intermetallic Sc4CoPd3 (Im-3m)
functional: r2SCAN
magnetic moment: 0.13 Bohr magnetons per atom

Th2Al2C3 (thorium aluminum carbide) (Pnnm)
functional: PBEsol
volume: 15.4 A^3/atom

beta-NaFeO2-type lithium thioindate
functional: r²SCAN's bands fitted to HSE06's (with spin-orbit coupling)
Eg of the adopted band structure in HSE06 with spin-orbit interaction: 3.33 eV

intermetallic Nb5Rh (Cmmm)
functional: r2SCAN
ratio of the second-largest to the largest principal plasma energy: 0.93
total solar absorptance of a smooth, flat surface: 30 %
daylight transmittance at a film thickness of 10 nm: 17 %
−ε1/ε2 at 633 nm: 0.55
reflectance at 633 nm: 71 %
polarised reflectance contrast ΔR at 633 nm: 7 points

EuB2S4 (P21/c), temperature: 300
functional: Boltzmann equation in the hybrid HSE06
remark: without scattering by spins
mean phonon thermal conductivity at 300 K from Boltzmann transport with the HSE06 hybrid functional: 1.96 W m⁻¹ K⁻¹
lattice contribution to the thermal conductivity at 300 K, minimized over direction (Boltzmann equation, HSE06 hybrid functional): 1.20 W m⁻¹ K⁻¹
κL anisotropy (max/min) at 300 K from the HSE06 phonon BTE: 2.26

Mg3UN4 (magnesium uranium nitride) (I4/mmm), (100) facet
functional: r2SCAN
ionization energy: 3.47 eV

K6PbSe4 (potassium lead selenide) (P63mc), (0001) facet
functional: r2SCAN
γ_surf: 0.23 J/m2

TiP-type HfAs
functional: Ziman's formula (on r²SCAN's electron-phonon coupling, with PBEsol's spin-orbit correction)
(1/ρ)(dρ/dT) of the phonon-limited resistivity at 300 K in r2SCAN with any SOC correction: 0.354 % per K

Mg3ZnSe4 (magnesium zinc selenide) (Pmn21)
functional: r2SCAN
calculated density: 3.71 g/cc
decomposition energy ΔEd (compound minus competing phases): 10 meV atom⁻¹
atomisation energy per atom: 3.40 eV atom⁻¹

Mn7(PO4)6 (P-1)
functional: Meep, on r²SCAN+U with the gap of HSE06
polarization extinction ratio (PER) of the wire grid at 365 nm: 2.3 dB
365 nm transmittance as a wire-grid polarizer: 85 %

YAuGe (yttrium gold germanide) (P63mc)
functional: Meep, on r²SCAN
dense L/S contrast of the mask: 93.9 %
best focus (BF) difference between two pitches on the photomask: 9.4 nm

ZnHfN2 (P3m1), temperature: 300, mass of: N, mass: 7.0
functional: Boltzmann equation in the hybrid HSE06, with N's mass set to 7
wave-like tunneling fraction of κL at 300 K from the HSE06 Boltzmann transport equation with one element's atomic mass altered: 1.74 %
proportion of heat-carrying phonon scattering due to 4-phonon interactions at 300 K (Peierls-Boltzmann equation, HSE06 hybrid functional, one element assigned a different mass): 7.9 %
MFP above which phonons carry half of the heat at 300 K (HSE06 Boltzmann transport, mass of one element altered): 44.1 nm
κL along a at 300 K (HSE06 BTE, one element's mass changed): 11.85 W m⁻¹ K⁻¹
b-axis lattice thermal conductivity κ_lat at 300 K with mass substitution on one element (HSE06, phonon BTE): 11.85 W m⁻¹ K⁻¹
κ_lat,c (300 K, BTE, HSE06, mass substitution on one element): 10.17 W m⁻¹ K⁻¹